## OH-terminated amorphous SiO2 (4.1 OH nm⁻²), O atom (in C4H11O2Si; bonded to C and Si) of the adsorbed product of the step O-Si(nPr)(OMe)2* + H2O → O-Si(nPr)(OH)(OMe)* + MeOH (earlier: Si(nPr)(OMe)3 binds at O-H and loses OMe as MeOH), adsorbed at a surface density of 0.69 × 10¹⁴ per cm²
r2SCAN on r2SCAN+rVV10 geometries results
remark: one small patch, and a learned potential made the glass; the surface is metastable, as it has a lower form; the product may have lower forms
Bader atomic charge q(O) in the electronic ground state: -1.39 e
net Bader charge of the core-ionized oxygen atom, core-hole charge included: -0.77 e
core-hole-induced increase in the adsorbate's Bader electron count (overestimates CT): 0.09

## β-Si3N4(0001) surface with 6.0 NH2 and 6.0 NH groups per nm², O atom (in C10H14IrO4; bonded to C and Ir; one of 4 alike) of the adsorbed product of the step N-H* + Ir(acac)3 → N-Ir(acac)2* + Hacac, adsorbed at a surface density of 0.67 × 10¹⁴ per cm²
r2SCAN on r2SCAN+rVV10 geometries results
remark: the product may have lower forms; less sure, as electrons probably drifted into a level that the hole pulls down
net Bader charge of the core-ionized oxygen atom, core-hole charge included: -0.70 e
core-hole-induced increase in the adsorbate's Bader electron count (overestimates CT): 0.18

## pristine (0001) facet of α-phase Al2O3, surface O atom (bonded to 3 Al, and to Cl of the adsorbate; 0.1 Å below the adsorbate-free surface's top heavy atom) beside reacted Cl2 (split into Cl (on O) and Cl (on Al)), adsorbed at a surface density of 0.73 × 10¹⁴ per cm²
r2SCAN on r2SCAN+rVV10 geometries results
remark: other products may be lower
Bader atomic charge q(O) in the electronic ground state: -1.17 e

## Si(100)-p(2×2) (clean, buckled dimers), O atom (in C2F3O2; bonded to C, and to Si of the surface; one of 2 alike) of reacted CF3COOH (split into C2F3O2 (on Si) and H (on Si)), adsorbed at a surface density of 0.85 × 10¹⁴ per cm²
r2SCAN on r2SCAN+rVV10 geometries results
remark: other products may be lower
Bader atomic charge q(O) in the electronic ground state: -1.30 e
net Bader charge of the core-ionized oxygen atom, core-hole charge included: -0.79 e
core-hole-induced increase in the adsorbate's Bader electron count (overestimates CT): 0.37
range of initial-state O 1s core-level shifts among like atoms (max − min): 0.18 eV

## monoclinic hafnium dioxide, phosphorus incorporated on the oxygen sublattice, net charge +1, at the O lattice position having 3 Hf atoms 2.04 to 2.14 Å away
r2SCAN results
Bader charge of one O atom 4.0 Å from the defect center: -1.34 e
Bader charge of one O atom 4.2 Å from the defect center: -1.34 e
Bader charge of one O atom 4.5 Å from the defect center: -1.34 e

## bixbyite indium sesquioxide [Ia-3], bromine incorporated on the oxygen sublattice, charge +3, atom: O with 1 Br at 1.82 Å and 2 In at 2.32 to 2.33 Å, 1.8 Å from the defect
r2SCAN results
ground-state q_Bader(O): -0.94 e

## monoclinic ZrO2 [P21/c], Ba on Zr's site, charge -2
r2SCAN results
remark: HSE06 may give another structure
q_Bader(O) at 2.4 Å from the defect centre (mean of 2 atoms, lower-valued of 2 distinct sets there): -1.32 e
O QTAIM charge (single atom, 2.4 Å from the defect centre, higher-valued of 2 site types there): -1.27 e
Bader charge of one O atom 2.5 Å from the defect center: -1.33 e
q_Bader(O) at 2.6 Å from the defect centre (mean of 2 atoms, lower-valued of 2 distinct sets there): -1.35 e
O QTAIM charge (single atom, 2.6 Å from the defect centre, higher-valued of 2 site types there): -1.29 e
Bader charge of one Zr atom 3.4 Å from the defect center: 2.62 e

## hydroxylated anatase TiO2(001) slab with 4.7 terminally bound OH per nm² of surface, O atom (in ClMoO2; bonded to Mo; accepting an H bond from O) of the adsorbed product of the step O-H* + MoO2Cl2 → O-MoO2Cl* + HCl, adsorbed at a surface density of 0.78 × 10¹⁴ per cm²
r2SCAN on r2SCAN+rVV10 geometries results
remark: the real surface's full reconstruction is left out; the product may have lower forms
Bader atomic charge q(O) in the electronic ground state: -0.79 e
net Bader charge of the core-ionized oxygen atom, core-hole charge included: -0.52 e
core-hole-induced increase in the adsorbate's Bader electron count (overestimates CT): 0.37

## amorphous InGaZnO4 with 6.9 OH per nm², O atom (in C5HF6O2; bonded to C, and to Ga of the surface; one of 2 alike) of reacted hexafluoroacetylacetone (enol) (split into C5HF6O2 (on Ga) and H (on O)), coverage 0.86 per nm²
r2SCAN on r2SCAN+rVV10 geometries results
remark: one small patch, and a learned potential made the glass; the surface is metastable, as it has a lower form; other products may be lower
Bader atomic charge q(O) in the electronic ground state: -1.20 e
net Bader charge of the core-ionized oxygen atom, core-hole charge included: -0.73 e
core-hole-induced increase in the adsorbate's Bader electron count (overestimates CT): 0.15
range of initial-state O 1s core-level shifts among like atoms (max − min): 0.22 eV

## gaseous trifluoroacetylacetone (enol) (Htfac), O atom (bonded to C; accepting an H bond from O), free molecule
r2SCAN on r2SCAN+rVV10 geometries results
Bader atomic charge q(O) in the electronic ground state: -1.14 e
net Bader charge of the core-ionized oxygen atom, core-hole charge included: -0.68 e

## bare (100) face of TiN, O atom (bonded to C, and to Ti of the surface; O-C 1.18 Å, O-surface Ti 2.25 Å; one of 2 alike) of intact adsorbed tricarbonyl(1,3-cyclohexadiene)ruthenium, adsorbed at a surface density of 0.86 × 10¹⁴ per cm²
r2SCAN on r2SCAN+rVV10 geometries results
Bader atomic charge q(O) in the electronic ground state: -1.25 e
net Bader charge of the core-ionized oxygen atom, core-hole charge included: -0.79 e
core-hole-induced increase in the adsorbate's Bader electron count (overestimates CT): 0.74
range of initial-state O 1s core-level shifts among like atoms (max − min): 0.19 eV

## tetragonal rutile stannic oxide, carbon incorporated on the oxygen sublattice, in the q = +4 charge state
r2SCAN results
remark: metastable, as the same atoms form a lower defect; a lower, rearranged state exists
Bader charge of one O atom 3.7 Å from the defect center: -1.26 e
Bader charge of one O atom 4.2 Å from the defect center: -1.24 e

## bare Ir(111), O atom (bonded to C; one of 4 alike) of intact adsorbed W(CO)6, coverage 0.98 per nm²
r2SCAN on r2SCAN+rVV10 geometries results
remark: at best metastable, as a reacted form is lower
Bader atomic charge q(O) in the electronic ground state: -1.13 e
net Bader charge of the core-ionized oxygen atom, core-hole charge included: -0.72 e
core-hole-induced increase in the adsorbate's Bader electron count (overestimates CT): 0.79
range of initial-state O 1s core-level shifts among like atoms (max − min): 0.16 eV